We ran r2SCAN on bcc W Σ5 (210)[001] symmetrical tilt grain boundary with Mg impurity (one solute atom per 0.90 nm²) (remark: not checked against measurements) and found that its free-surface segregation energy from a substitutional site in bulk W (negative if bound) (solute left where the cleavage finds it) is -1.57 eV.